At the DFT-r2SCAN level, F segregating to the (21-31) twin boundary of hexagonal close-packed Ru (one solute per 0.93 nm² of boundary area) (remark: not checked against measurements; the host has moments that may be an artifact) shows a free surface segregation energy E_seg (bulk Ru substitutional reference, most stable site on either fracture surface, exothermic negative) of -5.63 eV.
According to DFT-r2SCAN, Zn at the coincidence interface of Ru(0001) with Ti(0001) (one solute atom per 1.01 nm², matched at 16:13 surface cells, rotated by 13.9°, Ti strained by 2.2% and 2.2%) (remark: not checked against measurements; an idealized interface, with no sites tried inside the Ti; the conductor would break within itself first) has an impurity segregation energy at the cleaved Ti surface with respect to a substitutional site in the Ru bulk (negative values favour segregation) of -0.59 eV.